Simulation summary

With ωB97X-D3(BJ), we obtain for gaseous 4-MeOC6H4NH2 (name: 4-methoxyaniline) a stockholder (Hirshfeld) charge on the NH2 group of 0.03 e, a lowest Hirshfeld charge q(C) among C atoms with no bonded H neighbors of 0.02 e, a highest Hirshfeld (stockholder) charge on any C without a bound H of 0.05 e, a lowest net Hirshfeld charge on any CH fragment of -0.02 e, a maximum Hirshfeld partial charge among the CH groups of -0.01 e and a Hirshfeld charge of the oxygen atom of -0.15 e.